Computed values

2H-phase WSe<sub>2</sub> (P63/mmc) with 6.25% substitution of O for Se (dopant density 2.0×10²¹ cm⁻³), layered crystal in bulk form, neutral dopant superlattice, r2SCAN+rVV10 cell parameters of the undoped host, SOC excluded by HSE06 on r2SCAN+rVV10 geometries (remark: not checked against measurements) => E<sub>C</sub> at 0.25 of K→H minus E<sub>CBM</sub> (undoped host) 0.260 eV, doping-induced change in the energy of the electron valley at 0.25 along the K→H line above the conduction band edge -0.296 eV, E<sub>v</sub> − E<sub>v</sub>,K (undoped host) 0.192 eV, change on doping of the energy by which the K valence valley sits below E<sub>V</sub> 0.224 eV